First-principles data

Within HSE06 on r2SCAN geometries, a knocked-on silicon atom in SiGe (space group F-43m) (E_recoil = 11.9 eV, single run, T = 0 K, N = 144 atoms, CN = 4 (Ge), PKA direction [-1 1 0.2], 43° off the PKA→Ge bond vector, impact parameter b = 0.5 Å to Si 3.9 Å ahead) (remark: not checked against measurements) is found to have a potential energy over the perfect crystal's (at the trajectory's highest frame) of 10.56 eV. Within RPBE on r2SCAN geometries, a recoiling N atom in Si3N4 (β-Si3N4 structure, on a threefold axis, bonded to 3 Si, 182-atom cell at 0 K, kicked along [0.03 -0.27 0.24 1], 41° from pointing at a bonded neighbour, on a line that passes 0.9 Å from the N atom 2.7 Å ahead, one trajectory after a recoil of 17.2 eV) (remark: not checked against measurements) is found to have a potential energy over the perfect crystal's (at the trajectory's highest frame) of 13.33 eV. Within RPBE on r2SCAN geometries, a knocked-on silicon atom in elemental silicon (space group Fd-3m) (E_PKA = 20.6 eV, one run, T = 0 K, 144 atoms, CN = 4 (Si), initial velocity along [0.78 0.26 1], 25° off the PKA→bonded neighbor vector, impact parameter b = 0.9 Å to Si 3.7 Å ahead) (remark: not checked against measurements) is found to have a potential energy over the perfect crystal's (at the trajectory's highest frame) of 16.16 eV. Within RPBE on r2SCAN geometries, a recoiling Ge atom in Ge (space group Fd-3m) (bonded to 4 Ge, 144-atom cell at 0 K, kicked along [-1 -0.48 0.9], 16° from pointing at a bonded neighbour, on a line that passes 0.7 Å from the Ge atom 2.4 Å ahead, one trajectory after a recoil of 13.1 eV) (remark: not checked against measurements) is found to have a potential energy over the perfect crystal's (at the trajectory's highest frame) of 9.77 eV. A knocked-on carbon atom in carbon (space group Fd-3m) (PKA bonded to 4 C, 184-atom supercell, T = 0 K, recoil about 3° off [-1-1-1] and 69° from the direction to a bonded neighbor, impact parameter 0.2 Å with the C atom 4.6 Å ahead, single trajectory at a PKA energy of 32.6 eV) was studied in RPBE on r2SCAN geometries (remark: not checked against measurements), where its potential energy over the perfect crystal's (at the trajectory's highest frame) equals 26.88 eV. A knocked-on oxygen atom in hafnium(IV) oxide (monoclinic baddeleyite, a < b < c, β = 99°, PKA coordinated by 4 Hf, 192-atom supercell at 0 K, recoil direction about 3° from [-100] and 43° from the direction to a bonded neighbor, impact parameter 1.2 Å to the O atom 2.2 Å ahead, single trajectory at a PKA energy of 20.6 eV) was studied in r2SCAN molecular dynamics (remark: may be off, as a trajectory didn't conserve energy well), where its potential energy over the perfect crystal's (at 313.05 fs) equals 10.66 eV and its potential energy over the perfect crystal's (at 470.55 fs) equals 9.11 eV. A knocked-on nitrogen atom in aluminium nitride (space group P6_3mc) (hexagonal wurtzite lattice, struck atom bound to 4 aluminum atoms, cell of 192 atoms at 0 K, knocked away from one of them at roughly 3° to the bond line, 68° from heading straight for a bonded atom and 106° from the hexagonal axis, initial line of flight missing the nitrogen atom 4.1 Å ahead by 1.4 Å, a single recoil of 22.6 eV) was studied in RPBE on r2SCAN geometries (remark: not checked against measurements), where its potential energy over the perfect crystal's (at the trajectory's highest frame) equals 16.72 eV. A knocked-on arsenic atom in gallium monoarsenide (space group F-43m) (E_recoil = 24.8 eV, single run, T = 0 K, N = 144 atoms, CN = 4 (Ga), PKA direction [-0.08 -1 -0.75], 33° off the PKA→Ga bond vector, impact parameter b = 0.6 Å to As 4.0 Å ahead) was studied in PBEsol on r2SCAN geometries (remark: not checked against measurements), where its potential energy over the perfect crystal's (at the trajectory's highest frame) equals 16.69 eV. Within r2SCAN molecular dynamics, a knocked-on oxygen atom in silicon(IV) oxide (α-quartz structure, PKA coordinated by 2 Si, 180-atom supercell, T = 0 K, recoil direction ~3° from [11-20] and 22° from the direction to a bonded neighbor, impact parameter 0.3 Å to the O atom 4.9 Å ahead, single trajectory at a PKA energy of 39.1 eV) is found to have a potential energy over the perfect crystal's (at 27.45 fs) of 21.02 eV, a potential energy over the perfect crystal's (at 41.8 fs) of 26.49 eV, a potential energy over the perfect crystal's (at 63.34 fs) of 26.93 eV, a potential energy over the perfect crystal's (at 93.04 fs) of 24.51 eV, a potential energy over the perfect crystal's (at 138.47 fs) of 22.63 eV and a potential energy over the perfect crystal's (at 207.78 fs) of 21.76 eV. Within PBEsol on r2SCAN geometries, a knocked-on aluminum atom in aluminum(III) oxide (corundum lattice, 190-atom box at 0 K, 29.7 eV transferred to an atom with 6 bonds to O, knocking it away from a bond partner roughly 3° off their bond line, 14° from heading straight at a bonded atom, inclined 61° to the c-axis, O atom 1.9 Å ahead lying 0.5 Å off the initial line of flight, single simulation) (remark: not checked against measurements) is found to have a potential energy over the perfect crystal's (at the trajectory's highest frame) of 22.52 eV. A recoiling Mo atom in MoS2 (2H polytype, bonded to 6 S, 150-atom cell at 0 K, at r2SCAN+rVV10's lattice, kicked about 3° off the line of one of its bonds, towards that neighbour, 3° from pointing at a bonded neighbour, 130° from the c axis, on a line that passes 0.1 Å from the S atom 2.4 Å ahead, one trajectory after a recoil of 17.2 eV) was studied in RPBE on r2SCAN geometries (remark: not checked against measurements), where its potential energy over the perfect crystal's (at the trajectory's highest frame) equals 14.21 eV. A recoiling O atom in MgO (space group Fm-3m) (bonded to 6 Mg, 184-atom cell at 0 K, kicked about 3° off [211], 33° from pointing at a bonded neighbour, on a line that passes 1.1 Å from the Mg atom 1.8 Å ahead, one trajectory after a recoil of 74 eV) was studied in PBEsol on r2SCAN geometries (remark: not checked against measurements; the pseudopotentials are a few % off in the closest collision), where its potential energy over the perfect crystal's (at the trajectory's highest frame) equals 49.60 eV.